{"formula": "Cu(111) (clean surface)", "case": "N atom (bonded to 2 C and Si, and to Cu of the surface) of intact adsorbed SiH2(NEt2)2, surface concentration Γ = 0.67 nm⁻²", "xc": "PBEsol ΔSCF on r²SCAN+rVV10 geometries", "remark": "not checked against measurements", "core-level N 1s binding-energy shift (relative to N bonded to 2 C and Si in gaseous SiH2(NEt2)2, after adding the adsorbate-free surface's work function) [eV]": -0.03}
{"formula": "β-Si3N4(0001) (6.0 NH2/nm², 6.0 NH/nm²)", "case": "N atom (in a molecule with no bond to the surface; bonded to C and Ta) of intact adsorbed Ta(NtBu)(NEt2)3, surface concentration Γ = 0.67 nm⁻²", "xc": "PBEsol ΔSCF on r²SCAN+rVV10 geometries", "remark": "not checked against measurements", "core-level N 1s binding-energy shift (relative to N bonded to C and Ta in gaseous Ta(NtBu)(NEt2)3) [eV]": -0.73}
{"formula": "GaN", "case": "calcium–hydrogen complex (Ca_Ga–H_i), charge 0, atom: N with 3 Ga at 1.89 to 1.90 Å and 1 Ca at 2.22 Å, 2.2 Å from the defect", "xc": "r²SCAN ΔSCF", "remark": "such values missed their lab check", "N 1s XPS chemical shift relative to the defect-free host [eV]": -0.88, "initial-state component of the nitrogen 1s XPS chemical shift, referenced to the defect-free host [eV]": -0.99, "ΔEB(N 1s) due to final-state effects (vs. the pristine host) [eV]": 0.11}
{"formula": "silanol-terminated SiO2 (α-cristobalite, (101) face) with 4.9 single ≡Si–OH sites per nm²", "case": "N atom (in a molecule with no bond to the surface; bonded to 2 C and Zr; one of 4 alike) of intact adsorbed Zr(NMe2)4, surface concentration Γ = 0.61 nm⁻²", "xc": "PBEsol ΔSCF on r²SCAN+rVV10 geometries", "remark": "not checked against measurements; at best metastable, as a reacted form is lower", "N 1s binding energy shift with respect to N bound to 2 C and one Zr in gas-phase TDMAZr [eV]": 0.66}
{"formula": "AlN", "case": "hafnium–vacancy complex (Hf_Al–V_Al), charge -2, atom: N with 3 Al at 1.78 to 1.80 Å, 2.1 Å from the defect", "xc": "PBEsol ΔSCF on r²SCAN geometries", "remark": "such values missed their lab check", "N 1s XPS chemical shift relative to the defect-free host [eV]": -2.55}
{"formula": "hydroxylated monoclinic HfO2(-111) surface (2.3 terminal OH/nm², 2.3 bridging OH/nm²)", "case": "N atom (bonded to 2 C and Si) of intact adsorbed SiH2(NMe2)2, surface concentration Γ = 0.76 nm⁻²", "xc": "PBEsol ΔSCF on r²SCAN+rVV10 geometries", "remark": "not checked against measurements; a bond of the surface opens", "core-level N 1s binding-energy shift (relative to N bonded to 2 C and Si in gaseous SiH2(NMe2)2) [eV]": -0.72}
{"formula": "bare Si(100) slab with p(2×2) dimer buckling", "case": "N atom (in C6H18N3Ti; bonded to 2 C and Ti; one of 2 alike) of the adsorbed product of the step Ti(NMe2)4 → Ti(NMe2)3* + NMe2*, surface concentration Γ = 0.85 nm⁻²", "xc": "r²SCAN ΔSCF on r²SCAN+rVV10 geometries", "remark": "not checked against measurements; the product may have lower forms", "N 1s photoemission binding-energy shift ΔEb from the N site bonded to 2 C and Ti in an isolated TDMAT molecule [eV]": 0.66, "initial-state part of the N 1s shift (relative to N bonded to 2 C and Ti in gaseous Ti(NMe2)4) [eV]": 2.32, "final-state (screening) part of the N 1s shift (relative to N bonded to 2 C and Ti in gaseous Ti(NMe2)4) [eV]": -1.66}
{"formula": "bare monoclinic ZrO2(-111)", "case": "N atom (bonded to 2 N, and to Zr of the surface) of intact adsorbed benzotriazole, coverage 0.75 per nm²", "xc": "PBEsol ΔSCF on r²SCAN+rVV10 geometries", "remark": "not checked against measurements; less sure, as electrons probably drifted into a level that the hole pulls down", "core-level N 1s binding-energy shift (relative to N bonded to 2 N in gaseous benzotriazole) [eV]": 0.65}
{"formula": "Si3N4 on the polar faces of Al0.25Ga0.75N", "case": "N atom (bonded to 4 Si at 1.69 to 1.85 Å; 4.3 Å from the defect's centre; 3.4 Å into the amorphous Si3N4 from the interface at the N face (000-1) of Al0.25Ga0.75N) at an N vacancy (charge +3; 0.8 Å into the Al0.25Ga0.75N from the interface at the N face (000-1) of Al0.25Ga0.75N) in a stack", "xc": "HSE06 ΔSCF", "remark": "atoms' shifts narrowly missed their lab check; one small model of the interface", "N 1s BE shift vs. the same atom without the defect [eV]": 2.04}
{"formula": "TiN(100) (clean surface)", "case": "N atom (in C4H13N2Si; bonded to 2 C and Si) of the adsorbed product of the step SiH(NMe2)3 → SiH(NMe2)2* + NMe2*, surface concentration Γ = 0.86 nm⁻²", "xc": "RPBE ΔSCF on r²SCAN+rVV10 geometries", "remark": "not checked against measurements; the program warned about the relaxation's electronic state; the product may have lower forms; the hole is probably overscreened in this small cell", "ΔBE(N 1s) vs. N bonded to 2 C and Si in SiH(NMe2)3(g) (adsorbate-free surface work function added) [eV]": -2.05}